First-principles data

Crystal; Space group; Case; Functional; Remark; ΔEf [eV]
ScBe5; P6/mmm; neutral nitrogen in an interstitial position (N_i), 36-atom simulation cell, Sc-rich chemical potentials; LDA; -; -1.0
GaInAl2O6; R3; neutral indium-on-aluminum antisite defect (InAl) (site 1 of 2), 40-atom supercell, elemental reference states; MACE-MPA-0 (machine-learned potential); -; 4.6
PdTe2; P-3m1; neutral boron in an interstitial position (B_i), 27-atom simulation cell, Te-rich chemical potentials; r²SCAN; -; 2.2
Ga3InSe2S2; P3m1; neutral lithium in an interstitial position (Li_i), 32-atom supercell, elemental reference states; LDA; doubtful: it includes the strain energy of another functional's geometry; -0.8
GaInNAs; P3m1; neutral arsenic vacancy (VAs) (next to 4 In), 32-atom supercell, elemental reference states; PBE+D3(BJ); doubtful: it includes the strain energy of another functional's geometry; 0.0
GeHf5N8; Pm; neutral hafnium vacancy (VHf) (site 3 of 5), 28-atom supercell, elemental reference states; LDA; doubtful: it includes the strain energy of another functional's geometry; 9.8
PtSeTe; P3m1; neutral tellurium vacancy (VTe), 27-atom supercell, elemental reference states; vdW-DF-cx; doubtful: it includes the strain energy of another functional's geometry; 2.2
MoO3; Pnna; neutral oxygen interstitial (O_i), 32-atom simulation cell, Mo-rich chemical potentials; PET-MAD-S 1.6 (machine-learned potential); -; 4.4
Pb2BrI3; P3m1; neutral lead vacancy (VPb) (next to 3 Br and 3 I), 24-atom supercell, elemental reference states; PBE+D3(BJ); -; 3.8
rhombohedral TiBaO3; -; neutral barium vacancy (VBa), referenced to the elemental phases, 35 atoms per supercell, biaxial ε∥ = +1.2% in (0001); MACE-MPA-0 (machine-learned potential); -; 8.3
TaBiBa2O6; Pm; neutral barium vacancy (VBa), 30-atom supercell, elemental reference states; r2SCAN+D3(BJ)-ATM; doubtful: it includes the strain energy of another functional's geometry; 5.9
Al2GaInSe6; P1; neutral selenium vacancy (VSe) (site 5 of 6), 30-atom supercell, elemental reference states; PET-MAD-S 1.6 (machine-learned potential); -; 4.0
GeSi7; Amm2; neutral silicon vacancy (VSi) (site 1 of 5), 32-atom simulation cell, Si-rich chemical potentials; MACE-MPA-0 (machine-learned potential); -; 2.5
CoNiSi4; P4/mmm; neutral Si interstitial, 24-atom cell, from the pure elements; PBE; -; 4.0
HfTiN; Pmn21; neutral Ti vacancy, 24-atom cell, from the pure elements; MACE-MPA-0 (machine-learned potential); -; 3.4
HfZr2S6; P-3m1; neutral O interstitial, 36-atom cell, from the pure elements; rev-vdW-DF2; -; -1.4
HfZr2SiO8; Cmm2; neutral zirconium vacancy (VZr) (site 2 of 2), 24-atom supercell, elemental reference states; r²SCAN; doubtful: it includes the strain energy of another functional's geometry; 15.7
Ru2TaTi; Fm-3m; neutral hydrogen in an interstitial position (H_i), 32-atom supercell, elemental reference states; PBE; -; 0.3
SnMgSb2; R3m; neutral copper in an interstitial position (Cu_i), 28-atom supercell, elemental reference states; r2SCAN+rVV10; doubtful: it includes the strain energy of another functional's geometry; 0.2
2H-CuAlO2; P63/mmc; neutral O vacancy, 32-atom cell, from the pure elements; PBEsol; -; 5.7
PbSiO3; Pm-3m; neutral silicon-on-lead antisite defect (SiPb), 40-atom supercell, elemental reference states; LDA; doubtful: it includes the strain energy of another functional's geometry; 1.6
Ti3SrBa2O9; P4mm; neutral barium vacancy (VBa) (site 2 of 2), 30-atom supercell, elemental reference states; AM05; doubtful: it includes the strain energy of another functional's geometry; 9.1
face-centered cubic Ti; -; neutral titanium interstitial (Ti_i), 36-atom supercell, elemental reference states; MEAM (force field); -; 2.5
NbKO3; Pm; neutral oxygen vacancy (VO) (6-fold site), 30-atom supercell, elemental reference states; PBE; -; 4.5
Mo2W2Se7Te; P3m1; neutral tungsten vacancy (VW) (site 2 of 2), 36-atom supercell, elemental reference states; MACE-MPA-0+D3(BJ) (machine-learned potential); -; 3.0
MoTiS4; P-6m2; neutral titanium vacancy (VTi), 24-atom supercell, elemental reference states; revPBE; doubtful: it includes the strain energy of another functional's geometry; 4.7
Ti4ZrN5; R-3m; neutral boron in an interstitial position (B_i), 40-atom supercell, elemental reference states; PBEsol; -; 4.7
Cu2O; Pn-3m; neutral Cu vacancy, 24-atom cell, O-rich; PBE; -; -0.2
MoWSe2Te2; P3m1; neutral tungsten vacancy (VW), 24-atom supercell, elemental reference states; LDA; doubtful: it includes the strain energy of another functional's geometry; 3.3
Ti2CN; R-3m; neutral C vacancy, 28-atom cell, from the pure elements; PBEsol; -; 0.8
In3P2As; I-4m2; neutral arsenic-on-indium antisite defect (AsIn) (next to 4 P), 30-atom supercell, elemental reference states; optB88-vdW; doubtful: it includes the strain energy of another functional's geometry; 1.6
TiZr2HfO8; Pm; neutral hydrogen in an interstitial position (H_i), 24-atom supercell, elemental reference states; PBEsol; -; 1.0